Computed values

[HSE06 on r2SCAN+rVV10 geometries] silicon-doped tetragonal ZrO₂ (P42/nmc) with 3.12% of cation sites taken by Si and 1.56% of O sites empty without charge compensation, σ = 0, single SQS configuration, Zr₃₁SiO₆₃ (remark: not checked against measurements): HOMO offset relative to the polar orthorhombic Pca2_1 phase, with levels aligned at the anions = -0.29 eV, conduction-band-minimum shift from the polar Pca21 phase's value, anion-aligned = -0.07 eV
[HSE06 on r2SCAN+rVV10 geometries] P42/nmc polymorph of HfO₂ with an overall cation-site Al occupancy of 12.5%, a compensating O-site vacancy fraction of 3.12% and the dopants ordered to fill contiguous cation planes one at a time, perpendicular to the polar polymorph's c axis, Hf₂₈Al₄O₆₂ periodic cell, no epitaxial constraint, relaxed lattice (remark: not checked against measurements; the tetragonal cell is distorted, and is tetragonal only on average): HOMO offset relative to the polar orthorhombic Pca2_1 phase, with levels aligned at the anions = -0.10 eV, conduction-band-minimum shift from the polar Pca21 phase's value, anion-aligned = 0.28 eV
[HSE06 on r2SCAN+rVV10 geometries] P21/c ZrO₂ co-doped with 6.25% La and 3.12% Ce on the cation sublattice, charge-compensated by vacancies on 1.56% of O sites, σ = 0, single SQS configuration, Zr₂₉La₂CeO₆₃ (remark: not checked against measurements): HOMO offset relative to the polar orthorhombic Pca2_1 phase, with levels aligned at the anions = -0.02 eV, conduction-band-minimum shift from the polar Pca21 phase's value, anion-aligned = -0.33 eV
[HSE06 on r2SCAN+rVV10 geometries] Hf₀.₅Zr₀.₅O₂ in the antipolar Pbca structure with a cation-site Te doping level of 3.12%, σ = 0, single SQS configuration, Zr₁₆Hf₁₅TeO₆₄ (remark: not checked against measurements): HOMO offset relative to the polar orthorhombic Pca2_1 phase, with levels aligned at the anions = 0.04 eV, conduction-band-minimum shift from the polar Pca21 phase's value, anion-aligned = -0.16 eV
[HSE06 on r2SCAN+rVV10 geometries] P42/nmc-phase Hf₀.₅Zr₀.₅O₂ with 3.12% La and 3.12% Y cation substitution, compensated by vacancies on 1.56% of the O sites, σ = 0, single SQS configuration, Hf₁₅Zr₁₅LaYO₆₃ (remark: not checked against measurements; the tetragonal cell is distorted, and is tetragonal only on average): HOMO offset relative to the polar orthorhombic Pca2_1 phase, with levels aligned at the anions = -0.05 eV, conduction-band-minimum shift from the polar Pca21 phase's value, anion-aligned = 0.63 eV
[HSE06 on r2SCAN+rVV10 geometries] Y/F co-substituted tetragonal HfO₂ of space group P42/nmc, with Y on 3.12% of cation sites and F on 1.56% of anion sites, σ = 0, single SQS configuration, Hf₃₁YO₆₃F (remark: not checked against measurements): HOMO offset relative to the polar orthorhombic Pca2_1 phase, with levels aligned at the anions = -0.13 eV, conduction-band-minimum shift from the polar Pca21 phase's value, anion-aligned = 0.09 eV
[HSE06 on r2SCAN+rVV10 geometries] non-polar orthorhombic (Pbcn) HfO2 with Y on 6.25% of the cation sites and compensating vacancies on 1.56% of the O sites, with the dopants filling adjacent cation planes in turn, normal to the polar phase's b axis, Hf₃₀Y₂O₆₃ periodic cell, no epitaxial constraint, relaxed lattice (remark: not checked against measurements): HOMO offset relative to the polar orthorhombic Pca2_1 phase, with levels aligned at the anions = -0.29 eV, conduction-band-minimum shift from the polar Pca21 phase's value, anion-aligned = -0.12 eV
[HSE06 on r2SCAN+rVV10 geometries] Co-doped monoclinic ZrO₂ (P21/c) with Co on 6.25% of cation sites and charge-compensating vacancies on 3.12% of O sites, σ = 0, single SQS configuration, Zr₃₀Co₂O₆₂ (remark: not checked against measurements): HOMO offset relative to the polar orthorhombic Pca2_1 phase, with levels aligned at the anions = 0.02 eV, conduction-band-minimum shift from the polar Pca21 phase's value, anion-aligned = 0.16 eV
[HSE06 on r2SCAN+rVV10 geometries] Co-doped monoclinic HfO₂ (P21/c) with Co on 6.25% of cation sites and charge-compensating vacancies on 3.12% of O sites, σ = 0, single SQS configuration, Hf₃₀Co₂O₆₂ (remark: not checked against measurements): HOMO offset relative to the polar orthorhombic Pca2_1 phase, with levels aligned at the anions = 0.04 eV, conduction-band-minimum shift from the polar Pca21 phase's value, anion-aligned = 0.19 eV
[HSE06 on r2SCAN+rVV10 geometries] HfO₂ in the tetragonal P42/nmc structure with Sm replacing 6.25% of the cations, charge-balanced by vacancies on 1.56% of the O sites, σ = 0, single SQS configuration, Hf₃₀Sm₂O₆₃ (remark: not checked against measurements; the tetragonal cell is distorted, and is tetragonal only on average; 4f levels left out): HOMO offset relative to the polar orthorhombic Pca2_1 phase, with levels aligned at the anions = -0.08 eV, conduction-band-minimum shift from the polar Pca21 phase's value, anion-aligned = 1.1 eV
[HSE06 on r2SCAN+rVV10 geometries] non-polar orthorhombic (Pbcn) HfO2 with Mo on 6.25% of the cation sites and compensating vacancies on 3.12% of the cation sites, stress-free, one quasi-random Hf29Mo2O64 cell (remark: not checked against measurements): HOMO offset relative to the polar orthorhombic Pca2_1 phase, with levels aligned at the anions = -0.33 eV, conduction-band-minimum shift from the polar Pca21 phase's value, anion-aligned = 0.25 eV
[HSE06 on r2SCAN+rVV10 geometries] antipolar HfO₂ (orthorhombic, Pbca, No. 61) with cation-site occupancies of 12.5% Y and 6.25% Ce and a compensating O-site vacancy fraction of 3.12%, σ = 0, single SQS configuration, Hf₂₆Y₄Ce₂O₆₂ (remark: not checked against measurements; the polar phase is strongly distorted): HOMO offset relative to the polar orthorhombic Pca2_1 phase, with levels aligned at the anions = -0.06 eV, conduction-band-minimum shift from the polar Pca21 phase's value, anion-aligned = 0.00 eV
[HSE06 on r2SCAN+rVV10 geometries] antipolar orthorhombic (Pbca) ZrO2 with Ce on 12.5% of the cation sites, with the dopants clustered on neighbouring sites, Zr₂₈Ce₄O₆₄ periodic cell, no epitaxial constraint, relaxed lattice (remark: not checked against measurements): HOMO offset relative to the polar orthorhombic Pca2_1 phase, with levels aligned at the anions = -0.12 eV, conduction-band-minimum shift from the polar Pca21 phase's value, anion-aligned = 0.00 eV
[HSE06 on r2SCAN+rVV10 geometries] m-phase HfO₂ (P21/c) with a titanium content of 3.12% of all cations, σ = 0, single SQS configuration, Hf₃₁TiO₆₄ (remark: not checked against measurements): HOMO offset relative to the polar orthorhombic Pca2_1 phase, with levels aligned at the anions = 0.05 eV, conduction-band-minimum shift from the polar Pca21 phase's value, anion-aligned = 0.00 eV
[HSE06 on r2SCAN+rVV10 geometries] tetragonal (P42/nmc) ZrO2 with Ce on 25% of the cation sites, stress-free, one quasi-random Zr24Ce8O64 cell (remark: not checked against measurements; the polar phase is strongly distorted): HOMO offset relative to the polar orthorhombic Pca2_1 phase, with levels aligned at the anions = -0.15 eV, conduction-band-minimum shift from the polar Pca21 phase's value, anion-aligned = 0.04 eV
[HSE06 on r2SCAN+rVV10 geometries] orthorhombic antipolar HfO₂ (space group No. 61, Pbca) containing gadolinium on 12.5% and tantalum on 12.5% of its cation sites, σ = 0, single SQS configuration, Hf₂₄Gd₄Ta₄O₆₄ (remark: not checked against measurements; 4f levels left out): HOMO offset relative to the polar orthorhombic Pca2_1 phase, with levels aligned at the anions = 0.01 eV, conduction-band-minimum shift from the polar Pca21 phase's value, anion-aligned = -0.18 eV
[HSE06 on r2SCAN+rVV10 geometries] t-ZrO₂ (space group P42/nmc) with 12.5% V on the cation sublattice and 3.12% compensating cation vacancies per cation site, σ = 0, single SQS configuration, Zr₂₇V₄O₆₄ (remark: not checked against measurements; the tetragonal cell is distorted, and is tetragonal only on average): HOMO offset relative to the polar orthorhombic Pca2_1 phase, with levels aligned at the anions = 0.08 eV, conduction-band-minimum shift from the polar Pca21 phase's value, anion-aligned = 0.06 eV
[HSE06 on r2SCAN+rVV10 geometries] co-substituted orthorhombic HfO₂ (space group Pbcn, No. 60) with 12.5% Al occupancy of the cation sites and 6.25% F occupancy of the anion sites, σ = 0, single SQS configuration, Hf₂₈Al₄O₆₀F₄ (remark: not checked against measurements; a more distorted form of the stress-free polar phase is lower): HOMO offset relative to the polar orthorhombic Pca2_1 phase, with levels aligned at the anions = -0.26 eV, conduction-band-minimum shift from the polar Pca21 phase's value, anion-aligned = 0.05 eV
[HSE06 on r2SCAN+rVV10 geometries] monoclinic Hf₀.₅Zr₀.₅O₂ of space group P21/c doped with La at a 12.5% cation-site fraction and F at a 6.25% anion-site fraction, σ = 0, single SQS configuration, Hf₁₄Zr₁₄La₄O₆₀F₄ (remark: not checked against measurements): HOMO offset relative to the polar orthorhombic Pca2_1 phase, with levels aligned at the anions = -0.05 eV, conduction-band-minimum shift from the polar Pca21 phase's value, anion-aligned = -0.04 eV
[HSE06 on r2SCAN+rVV10 geometries] monoclinic (P21/c) ZrO2 with Y on 6.25% of the cation sites, Gd on 6.25% of the cation sites and compensating vacancies on 3.12% of the O sites, stress-free, one quasi-random Zr28Y2Gd2O62 cell (remark: not checked against measurements; a more distorted form of the stress-free polar phase is lower; 4f levels left out): HOMO offset relative to the polar orthorhombic Pca2_1 phase, with levels aligned at the anions = -0.05 eV, conduction-band-minimum shift from the polar Pca21 phase's value, anion-aligned = 0.04 eV
[HSE06 on r2SCAN+rVV10 geometries] Al/F co-substituted tetragonal ZrO₂ of space group P42/nmc, with Al on 12.5% of cation sites and F on 6.25% of anion sites, σ = 0, single SQS configuration, Zr₂₈Al₄O₆₀F₄ (remark: not checked against measurements; the polar phase is strongly distorted; a more distorted form of the stress-free polar phase is lower): HOMO offset relative to the polar orthorhombic Pca2_1 phase, with levels aligned at the anions = 0.00 eV, conduction-band-minimum shift from the polar Pca21 phase's value, anion-aligned = -0.01 eV
[HSE06 on r2SCAN+rVV10 geometries] antipolar o-ZrO₂ (Pbca) doped with 12.5 cat.% Nb and with N on 6.25% of the anion sites, σ = 0, single SQS configuration, Zr₂₈Nb₄O₆₀N₄ (remark: not checked against measurements): HOMO offset relative to the polar orthorhombic Pca2_1 phase, with levels aligned at the anions = 0.12 eV, conduction-band-minimum shift from the polar Pca21 phase's value, anion-aligned = -0.10 eV
[HSE06 on r2SCAN+rVV10 geometries] antipolar orthorhombic ZrO₂ (space group Pbca) in which silicon substitutes for 6.25% of the cations by filling consecutive cation layers one at a time (layers normal to b of the polar phase), Zr₃₀Si₂O₆₄ periodic cell, no epitaxial constraint, relaxed lattice (remark: not checked against measurements): HOMO offset relative to the polar orthorhombic Pca2_1 phase, with levels aligned at the anions = 0.03 eV, conduction-band-minimum shift from the polar Pca21 phase's value, anion-aligned = -0.14 eV
[HSE06 on r2SCAN+rVV10 geometries] antipolar ZrO₂ (orthorhombic, Pbca, No. 61) with cation-site occupancies of 12.5% La and 6.25% Ce and a compensating O-site vacancy fraction of 3.12%, σ = 0, single SQS configuration, Zr₂₆La₄Ce₂O₆₂ (remark: not checked against measurements; the polar phase is strongly distorted; the antipolar phase is strongly distorted): HOMO offset relative to the polar orthorhombic Pca2_1 phase, with levels aligned at the anions = -0.07 eV, conduction-band-minimum shift from the polar Pca21 phase's value, anion-aligned = 0.03 eV
[HSE06 on r2SCAN+rVV10 geometries] Er-doped monoclinic ZrO₂ (P21/c) with Er on 6.25% of cation sites and charge-compensating vacancies on 1.56% of O sites, σ = 0, single SQS configuration, Zr₃₀Er₂O₆₃ (remark: not checked against measurements; 4f levels left out): HOMO offset relative to the polar orthorhombic Pca2_1 phase, with levels aligned at the anions = 0.02 eV, conduction-band-minimum shift from the polar Pca21 phase's value, anion-aligned = 0.28 eV
[HSE06 on r2SCAN+rVV10 geometries] P21/c Hf₀.₅Zr₀.₅O₂ co-doped with 3.12% Y and 3.12% Ga on the cation sublattice, charge-compensated by vacancies on 1.56% of O sites, σ = 0, single SQS configuration, Hf₁₅Zr₁₅YGaO₆₃ (remark: not checked against measurements): HOMO offset relative to the polar orthorhombic Pca2_1 phase, with levels aligned at the anions = 0.00 eV, conduction-band-minimum shift from the polar Pca21 phase's value, anion-aligned = 0.15 eV
[HSE06 on r2SCAN+rVV10 geometries] antipolar o-Hf₀.₅Zr₀.₅O₂ (Pbca) with 18.8% Y cation substitution compensated by 4.69% vacancies on the O sublattice, σ = 0, single SQS configuration, Hf₁₃Zr₁₃Y₆O₆₁ (remark: not checked against measurements; the polar phase is strongly distorted; a more distorted form of the stress-free polar phase is lower; the antipolar phase is strongly distorted; a more distorted form of the stress-free antipolar phase is lower): HOMO offset relative to the polar orthorhombic Pca2_1 phase, with levels aligned at the anions = 0.09 eV, conduction-band-minimum shift from the polar Pca21 phase's value, anion-aligned = 0.11 eV
[HSE06 on r2SCAN+rVV10 geometries] orthorhombic antipolar ZrO₂ (space group No. 61, Pbca) containing gallium on 3.12% and niobium on 3.12% of its cation sites, σ = 0, single SQS configuration, Zr₃₀GaNbO₆₄ (remark: not checked against measurements): HOMO offset relative to the polar orthorhombic Pca2_1 phase, with levels aligned at the anions = -0.09 eV, conduction-band-minimum shift from the polar Pca21 phase's value, anion-aligned = -0.02 eV
[HSE06 on r2SCAN+rVV10 geometries] Sb-doped monoclinic ZrO₂ (P21/c) with Sb on 18.8% of cation sites and charge-compensating vacancies on 4.69% of O sites, σ = 0, single SQS configuration, Zr₂₆Sb₆O₆₁ (remark: not checked against measurements): HOMO offset relative to the polar orthorhombic Pca2_1 phase, with levels aligned at the anions = 0.20 eV, conduction-band-minimum shift from the polar Pca21 phase's value, anion-aligned = -0.37 eV
[HSE06 on r2SCAN+rVV10 geometries] non-polar orthorhombic (Pbcn) HfO2 with Yb on 6.25% of the cation sites and compensating vacancies on 1.56% of the O sites, stress-free, one quasi-random Hf30Yb2O63 cell (remark: not checked against measurements; 4f levels left out): HOMO offset relative to the polar orthorhombic Pca2_1 phase, with levels aligned at the anions = -0.30 eV, conduction-band-minimum shift from the polar Pca21 phase's value, anion-aligned = -0.04 eV
[HSE06 on r2SCAN+rVV10 geometries] t-phase ZrO₂ (space group P42/nmc) with 3.12 cation% Ca and 6.25 cation% Ta, σ = 0, single SQS configuration, Zr₂₉Ta₂CaO₆₄ (remark: not checked against measurements): HOMO offset relative to the polar orthorhombic Pca2_1 phase, with levels aligned at the anions = -0.13 eV, conduction-band-minimum shift from the polar Pca21 phase's value, anion-aligned = 0.16 eV
[HSE06 on r2SCAN+rVV10 geometries] P42/nmc-phase HfO₂ with 3.12% Al and 3.12% Gd cation substitution, compensated by vacancies on 1.56% of the O sites, σ = 0, single SQS configuration, Hf₃₀AlGdO₆₃ (remark: not checked against measurements; the tetragonal cell is distorted, and is tetragonal only on average; 4f levels left out): HOMO offset relative to the polar orthorhombic Pca2_1 phase, with levels aligned at the anions = -0.07 eV, conduction-band-minimum shift from the polar Pca21 phase's value, anion-aligned = 0.64 eV